1. Ba19In9N9 (C2/m): r²SCAN bulk modulus K 26 GPa
2. Ta2InS4 (Imm2): r2SCAN+rVV10 bulk modulus K 56 GPa
3. LiGeON (Pca21): r2SCAN+rVV10 bulk modulus K 97 GPa
4. Sc4PSe3 (Cmmm): r²SCAN bulk modulus K 89 GPa
5. Ti4HfN4 (C2/m): r2SCAN+rVV10 bulk modulus K 239 GPa
6. TlPd5Se (P4/mmm): r²SCAN bulk modulus K 140 GPa
7. In4Rh2Sc5 (Pbam): r²SCAN bulk modulus K 88 GPa
8. Ga2Cs4Se5 (P-1): r2SCAN+rVV10 bulk modulus K 16 GPa
9. Nd5Sb3 (P63/mcm): r²SCAN bulk modulus K 63 GPa
10. Sn3AgTe4 (P2/c): r2SCAN+rVV10 bulk modulus K 52 GPa
11. Ni3Sn (P63/mmc): r²SCAN bulk modulus K 187 GPa
12. FeSi-type RuSi: r²SCAN bulk modulus K 222 GPa
13. In4Au3K (Pnma): r²SCAN bulk modulus K 40 GPa
14. AlCu3Ti (R-3m): r²SCAN bulk modulus K 142 GPa
15. Ru2Sm3Ge4 (C2/m): r²SCAN bulk modulus K 104 GPa
16. Ni6Y3Ge5 (Immm): r²SCAN bulk modulus K 128 GPa
17. Pd6Sc5Ca (Cmmm): r²SCAN bulk modulus K 105 GPa
18. AlHg2CuSe4 (I-42m): r2SCAN+rVV10 bulk modulus K 62 GPa
19. CaRhGe (P4/nmm): r²SCAN bulk modulus K 75 GPa
20. BiPb7Rb24F48 (P1): r²SCAN bulk modulus K 20 GPa
21. CoSrSi (P4/nmm): r2SCAN+rVV10 bulk modulus K 44 GPa
22. ordered Mg0.5Cd0.5O (R-3m): r²SCAN bulk modulus K 154 GPa
23. Zr3Sc2N4 (Immm): r²SCAN bulk modulus K 203 GPa
24. hexagonal Mg3BN3: r2SCAN+rVV10 bulk modulus K 110 GPa